Calculations on the (021) surface of Rb2C2O4 [Pbam] (ending in O over Rb, from the bulk band edges) with HSE06 yield an E_vac − E_VBM of 6.26 eV.
Calculations on a (10-11) slab of iron(III) selenite (Fe2(SeO3)3) [P6_3/m, #176] (terminated by O over Se, from the bulk band edges) with HSE06 yield an E_vac − E_VBM of 7.74 eV.
With r2SCAN, we obtain for a (100) slab of La3AlCrS7 [P2_1, #4] (terminated by La over LaS2, from the bulk band edges) an E_vac − E_VBM of 2.99 eV.
With HSE06, we obtain for a (103) slab of Ag2MgSnSe4 [I-42m, #121] (terminated by Ag over Se and Mg, from the bulk band edges) an E_vac − E_VBM of 5.89 eV.
Calculations on a (10-2) slab of SrAg2MnV2O8 [C2/c, #15] (terminated by O over O, O and V, from the bulk band edges) with r²SCAN+U yield an E_vac − E_VBM of 5.87 eV.
Calculations on a (11-1) slab of Be2Sn2As3P [C2, #5] (terminated by As over Sn, from the bulk band edges) with HSE06 yield an E_vac − E_VBM of 5.36 eV.
With HSE06, we obtain for a (110) slab of barium nickel tungstate (Ba2NiWO6) [Fm-3m, #225] (terminated by 2 O over Ba2NiWO2, from the bulk band edges) an E_vac − E_VBM of 7.10 eV.
With r²SCAN+rVV10, we obtain for a (13-1) slab of C14H8AgN5 [C2/c, #15] (terminated by NH over H, H, NH and 2 H, from the bulk band edges) an E_vac − E_VBM of 5.53 eV.
Calculations on the (11-1) surface of Ca2V2O7(O2) [C2/c] (ending in Ca over 2 O, from the bulk band edges) with r2SCAN yield an E_vac − E_VBM of 5.97 eV.
With r2SCAN, we obtain for a (001) slab of X2-lutetium monosilicate [C2/c, #15] (terminated by Lu over O, from the bulk band edges) an E_vac − E_VBM of 5.15 eV.
With HSE06, we obtain for a (110) slab of AgMg2GaS4 [I-42m, #121] (terminated by S over 2 Mg, from the bulk band edges) an E_vac − E_VBM of 6.75 eV.
Calculations on a (100) slab of Ba2HfSnO6 [Fm-3m, #225] (terminated by Ba2O2 over HfSnO4, from the bulk band edges) with HSE06 yield an E_vac − E_VBM of 4.76 eV.